Simulation summary

According to r2SCAN, NbMn2Ga5 in I4/mmm has a V/N of 14.7 A^3/atom.
According to r2SCAN, CaMnGe3 in P6_3/mmc has a V/N of 18.6 A^3/atom.